First-principles data

rhombohedral Sc4IrNiCu2 (R-3m), Fe incorporated on the Ni sublattice (FeNi), 1 out of 4 by r2SCAN => density of states within about 0.4 eV of the Fermi level 0.631 states/eV per atom